Formula	Space group	System	Theory	Remark	Result
bare RuAl(110)	-	surface Al atom (bonded to 6 Ru and 3 Al, and to N of the adsorbate; 0.1 Å above the adsorbate-free surface's top heavy atom) beside reacted Sn(NMe2)4 (split into C6H18N3Sn (on Al and Ru) and C2H6N (on Al and Ru)), coverage 1.00 per nm²	r2SCAN on r2SCAN+rVV10 geometries	other products may be lower	ground-state Bader charge of Al 1.98 e; Bader charge of Al with the core hole (hole charge included) 0.81 e
unsupported (110) nanosheet comprising 6 cationic layers of t-ZrO2 (P42/nmc)	-	indexed with a = 3.6 Å, b = 3.6 Å, c = 5.2 Å, clean (1×2) slab, symmetry fixed	r2SCAN+rVV10	this method missed its lab check; keeps its phase only while its symmetry is held	expansion (+) or contraction (−) of the 1–2 cation layer spacing relative to bulk (numbering starts at the outermost layer, both faces averaged) -3.4 %; expansion (+) or contraction (−) of the 2–3 cation layer spacing relative to bulk (numbering starts at the outermost layer, both faces averaged) 2.2 %; expansion (+) or contraction (−) of the 3–4 cation layer spacing relative to bulk (numbering starts at the outermost layer, both faces averaged) 0.0 %
H-passivated Si(100)-2×1 surface made up of H–Si–Si–H dimers	-	band of the N-C stretch of CH2 bonded to C and N (mixed with the N-C stretch of CH3 bonded to N; skeletal bend at Hf bonded to three N and Si; the higher in wavenumber of 2 such; 3 modes per cell) at the reacting site after the step Si-H* + Hf(NEtMe)4 → Si-Hf(NEtMe)3* + HNEtMe, A_cell = 1.2 nm²	rev-vdW-DF2	not checked against measurements; the product may have lower forms	infrared intensity per cell for polarization perpendicular to the surface 17 km/mol
amorphous In-Ga-Zn oxide (In:Ga:Zn = 1:2:1)	-	O atom (neighbours Ga at 1.84 Å (which has 4 O), Zn at 1.95 Å (4 O), Ga at 1.98 Å (5 O)), defect-free, quenched sample 4, 1 eV broadening, energy scale calibrated to ZnO's measured peak	r2SCAN with half a core hole	not checked against measurements; a learned potential made the glass	O K-edge XAS peak cross-section (1st of 5 peaks) 1.20 Mb; O K-edge absorption cross section at the 2nd of 5 peaks 0.92 Mb; photoabsorption cross-section σ at the 3rd of 5 O K-edge peaks 0.74 Mb; absolute height of the 4th of 5 oxygen K-edge XAS peaks 0.78 Mb; absolute height of the 5th of 5 oxygen K-edge XAS peaks 0.44 Mb
Ru(0001) whose terrace holds 4.0 Cl atoms per nm²	-	etch step *RuO + *Cl → RuOCl(g) (the Ru is an adatom, and takes Cl from the terrace), A = 1.01 nm² per surface cell	transition-state theory on r2SCAN+rVV10	not checked against measurements; a higher saddle may lie on the way; the products lie above the transition state	log10(k/s⁻¹) for barrier crossing at 25 °C 5.8; log10(k/s⁻¹) for barrier crossing at 250 °C 8.7; log10(k/s⁻¹) for barrier crossing at 600 °C 10.3
amorphous ternary oxide containing indium and zinc in a mole ratio of 1 to 1	-	O atom (bonded to 3 In and 1 Zn at 1.93 to 2.27 Å), defect-free, melt-quenched sample 3	HSE06 on r2SCAN geometries	such values missed their lab check; a learned potential made the glass	nuclear quadrupole coupling constant C_Q of ¹⁷O 2.16 MHz
dissociation of SiClBr3⁻ into SiClBr2 and Br⁻ in the gas phase	-	-	ωB97M-V//ωB97X-D3(BJ)	not checked against measurements	dissociation energy D_0 1.70 eV
Zn and Si co-doped wurtzite AlN (4.17% and 4.17% of cation sites, respectively)	-	0 GPa, Al44Zn2Si2N48 quasirandom supercell, single configuration, one polar domain	r2SCAN+rVV10	not checked against measurements	elastic tensor component C11 403 GPa; elastic tensor component C12 140 GPa; elastic tensor component C13 107 GPa; elastic tensor component C33 387 GPa; elastic tensor component C44 120 GPa
(0001) face of beta-Si3N4 bearing 6.0 NH2 and 6.0 NH species per square nanometre	-	N atom (in Cl4H5HfN3Ta; bonded to 2 H, Ta and Hf) of the adsorbed product of the step Hf-N-H* + TaCl5 → Hf-N-TaCl4* + HCl (earlier: HfCl4 binds at N-H and loses Cl as HCl, then NH3 replaces the grafted group's Cl with NH2, releasing HCl (three times)), coverage 0.67 × 10¹⁴ cm⁻²	HSE06 ΔSCF on r2SCAN+rVV10 geometries	not checked against measurements; the product may have lower forms	N 1s XPS peak shift in binding energy, referenced to N with 3 bonded H neighbours in NH3 vapour -3.74 eV
CH2NC(CH3)NCH* -> CH2NC(CH3)NC* + H* on δ-Ni2Si(100) with Ni termination, in the b < a < c setting	-	-	harmonic transition-state theory on r2SCAN+rVV10//rev-vdW-DF2	the same calculation in rev-vdW-DF2 missed its lab check on barriers	log10(k_f/s⁻¹) at 200 °C 8.2; log10(k_f/s⁻¹) at 300 °C 9.2; log10(k_f/s⁻¹) at 400 °C 9.8; log10 of the reverse rate coefficient in s⁻¹ per surface site at 300 °C, for unit coverages of the reacting species 9.8
quartz (silica)	P3221	Ag interstitial, charge +1, atom: Ag with 6 O at 2.23 to 2.61 Å, part of the defect	r2SCAN ΔSCF	such values missed their lab check, which had only other elements; less sure, as charge may have moved towards the hole	Ag 3d BE shift referenced to the silver-on-silicon defect with charge -1 0.38 eV; core-hole screening contribution to the Ag 3d binding-energy shift with respect to substitutional Ag_Si with charge -1 2.07 eV
barium antimonide BaSb3	C2/m	crystal structure from r²SCAN, lattice constants ordered c < b < a	r2SCAN with spin–orbit coupling + Boltzmann transport with a constant relaxation time	the same calculation in r2SCAN missed its lab check on Hall coefficients for a constant mean free path; without dispersion, so weakly bound layers or chains may lie too far apart; the mean Hall coefficient's sign depends on the scattering that is assumed; so anisotropic that a polycrystal's value can lie far from the mean	orientation-averaged normal Hall coefficient at 295 K (low field, negative for n-type conduction) 10.3 ×10⁻¹⁰ m³/C
adsorbed C monomer on the clean (001) surface of beta-Mo2N	-	-	transition-state theory on r2SCAN+rVV10 with rev-vdW-DF2's prefactor	this method missed its lab check on barriers; the slab's magnetism may be an artefact	Γ_hop per path in the easiest direction at 25 °C 2.7e-30 s⁻¹; Γ_hop per path in the easiest direction at 100 °C 9.8e-22 s⁻¹; Γ_hop per path in the easiest direction at 250 °C 5.6e-12 s⁻¹; Γ_hop per path in the easiest direction at 400 °C 1.5e-06 s⁻¹
fluorinated (-111)-oriented slab of monoclinic HfO2 with 18.3 × 10¹⁴ fluorine atoms per cm²	-	ligand transfer F* + BBr3 → Br* + BFBr2, which hands Br to a top Hf atom (originally bonded to 5 F and 3 O), A = 1.31 nm² per surface cell	transition-state theory on HSE06-D3(BJ)//r2SCAN+rVV10	r2SCAN+rVV10 missed its lab check on barriers; a lower path may exist; a surface atom is also pulled from its site; the starting site has a lower form; the surface is metastable, as it has a lower form	log10 of the rate in s⁻¹ at which a free site reacts over the barrier with the gas at 1 Torr, 150 °C -2.1; log10 of the rate in s⁻¹ at which a free site reacts over the barrier with the gas at 1 Torr, 250 °C -1.5; log10 of the rate in s⁻¹ at which a free site reacts over the barrier with the gas at 1 Torr, 350 °C -1.1; common logarithm of the elementary-step rate constant in s⁻¹ at 150 °C, referenced to the adsorbed state 3.2; common logarithm of the elementary-step rate constant in s⁻¹ at 250 °C, referenced to the adsorbed state 4.9; common logarithm of the elementary-step rate constant in s⁻¹ at 350 °C, referenced to the adsorbed state 6.1
ZnO:Sb (P6₃mc) with [Sb] = 8.8×10²⁰ cm⁻³ (2.08% of Zn sites)	-	neutral dopants in a periodic supercell, lattice constants fixed at the undoped r2SCAN values, 3m site symmetry, without SOC	TASK on r2SCAN geometries	not checked against measurements; another form is close in energy, and other methods may prefer it	calculated average in-gap impurity band energy relative to the VBM 0.26 eV; calculated lower edge of the in-gap impurity band relative to the VBM 0.20 eV; calculated energy above the VBM of the top of the impurity band in the bandgap 0.33 eV; occupancy of the in-gap impurity band 100 %; Sb contribution to the impurity band in the band gap 18 %; in-gap IB weight on the NN atoms of Sb 49 %
first-formed intermediate in the aqueous reaction of NH2O⁻ with the SiO2 model cluster SiF3-OSi(OH)3 that breaks the silicon–oxygen bond	-	3 further explicit waters, etchant at 1 mol/L, associative path; at this point: adduct	B3LYP-D4/C-PCM	-	internuclear distance of the scissile Si–O bond to the leaving group 1.652 Å
gas-phase dissociative electron attachment e⁻ + GeH3(NEtMe) → GeH3⁻ + NEtMe	-	-	ωB97M-V//ωB97X-D3(BJ)	not checked against measurements	thermochemical threshold E_th(0 K) 1.31 eV
gaseous Mo(NtBu)(NMe2)	-	name: (tert-butylimido)(dimethylamido)molybdenum	binary-encounter-Bethe (BEB) theory on Hartree-Fock orbitals with an ωB97M-V threshold	not checked against measurements; Hartree-Fock's electronic state may differ from DFT's	total cross section for ionization by electron impact at 50 eV 23.6 Å²; total cross section for ionization by electron impact at 70 eV 25.1 Å²; total cross section for ionization by electron impact at 100 eV 24.5 Å²; total cross section for ionization by electron impact at 200 eV 19.6 Å²; total cross section for ionization by electron impact at 500 eV 11.5 Å²; total cross section for ionization by electron impact at 1000 eV 7.00 Å²
AlMe3 adsorbed on bare amorphous Al2O3	-	0.90 intact molecules per nm²	rev-vdW-DF2//r2SCAN+rVV10	not checked against measurements; one small patch, and a learned potential made the glass; counts from the monomer, though the vapour can be largely dimers; at best metastable, as a reacted form is lower in r2SCAN+rVV10	electronic adsorption energy ΔE_ads, exothermic negative -2.33 eV
gaseous NbH3⁻	-	quartet, anion of: niobium trihydride	ωB97X-D3(BJ)	-	r(Nb-H) (center to ligand) 1.872 Å; θ_min(H–Nb–H) 115 °; maximum bond angle θ(H-Nb-H) 116 °
isolated neutral La–Hf diatomic system	-	lowest-energy state found, classical scattering from the repulsive branch, as a function of c.m. collision energy	scalar-relativistic PBE0	not checked against measurements	transport cross section at 100 eV 5.63 Å²; transport cross section at 300 eV 3.68 Å²; transport cross section at 1000 eV 2.12 Å²; transport cross section at 3000 eV 1.20 Å²
the gas-phase dissociative ionization e⁻ + BH2(NHtBu) → BH2⁺ + NHtBu + 2 e⁻	-	-	B2GP-PLYP-D3(BJ)//ωB97X-D3(BJ)	not checked against measurements	thermochemical threshold E_th(0 K) 13.99 eV
a-InGaZnO (In:Ga:Zn = 4:2:3)	-	O atom (bonded to 3 In and 1 Zn; 3.00 Å from the defect) at an O vacancy (charge +2; the missing O was bonded to 2 In and 1 Ga; nearest metals In at 2.3 Å, In at 2.3 Å, Ga at 2.4 Å, Zn at 2.6 Å and Zn at 3.4 Å)	LAK on r2SCAN geometries	such values missed their lab check; a learned potential made the glass	nuclear quadrupole coupling constant C_Q of ¹⁷O -2.64 MHz
a-InGaZnO (In:Ga:Zn = 3:1:2)	-	96 O atoms, defect-free, melt-quenched sample 2	r2SCAN with semicore states	such values missed their lab check; a learned potential made the glass	mean absolute C_Q(¹⁷O) (all sites) 3.21 MHz; average magnitude of C_Q(¹⁷O) for the 32 O atoms bonded to 3 metals 4.53 MHz; average magnitude of C_Q(¹⁷O) for the 64 O atoms bonded to 4 metals 2.55 MHz